Crystal	Space group	Case	Theory	Remark	Result
ZrRu2Si	Fm-3m	-3% uniaxial strain along [001], other dimensions held	r²SCAN	-	strain-induced change in total energy 19.45 meV atom⁻¹; uniaxial stress (tension positive) -14.36 GPa
As1 Ca2 Cu2 Sb1	P-6m2	ε_biax = +2.4% in the (10-10) plane, all other strains zero	MACE-MPA-0 (machine-learned potential)	-	strain-induced change in total energy 9.481 meV atom⁻¹; average in-plane stress (tensile positive) 2.696 GPa
stannite Cu2HgSiTe4	I-42m	+1.6% uniaxial strain along [100]	GGA-PBEsol	-	strain-induced change in total energy 0.898 meV atom⁻¹; uniaxial stress (tension positive) 0.653 GPa
Na2 O6 Se1 Si1	R3	biaxial ε_∥ = +2.25%, (11-20) plane	r2SCAN-L	-	strain-induced change in total energy 5.562 meV atom⁻¹; average in-plane stress (tensile positive) 4.189 GPa
orthorhombic LaScO3	Pnma	biaxial ε_∥ = +1.6%, (001) plane	r²SCAN	-	strain-induced change in total energy 5.591 meV atom⁻¹; average in-plane stress (tensile positive) 4.113 GPa
pseudobrookite-type Al2TiO5	-	ε_[001] = +1%, uniaxial	rigid-ion Morse (force field)	doubtful: it relaxed to a cell whose proportions differ from the given one's by over 8%	strain-induced change in total energy 0.519 meV atom⁻¹; uniaxial stress (tension positive) 1.581 GPa
WC-type NbN	P-6m2	-3% uniaxial strain along [11-20], other dimensions held	PET-OMat-S (machine-learned potential)	-	strain-induced change in total energy 19.14 meV atom⁻¹; uniaxial stress (tension positive) -19.05 GPa
wolframite InNbO4	-	shear strain of +1.5% between the [100] and [010] directions	GGA-PBEsol	-	strain-induced change in total energy 0.491 meV atom⁻¹; σ_shear 0.871 GPa
Mg1 O1	P4_2/mnm	ε_[110] = -0.5%, uniaxial	r²SCAN	-	strain-induced change in total energy 0.168 meV atom⁻¹; uniaxial stress (tension positive) -0.720 GPa
As2 Ge2 Te5	P-3m1	biaxial ε_∥ = -2.4%, (10-10) plane	r2SCAN+rVV10	-	strain-induced change in total energy 8.550 meV atom⁻¹; average in-plane stress (tensile positive) -2.182 GPa
Cu3AsS4	P-43m	+2% uniaxial strain along [110], other dimensions held	PET-OMat-S (machine-learned potential)	-	strain-induced change in total energy 2.576 meV atom⁻¹; uniaxial stress (tension positive) 2.207 GPa
SiGe	Fmmm	-1.5% biaxial strain in the (001) plane	Tersoff (force field)	-	strain-induced change in total energy 4.892 meV atom⁻¹; average in-plane stress (tensile positive) -2.331 GPa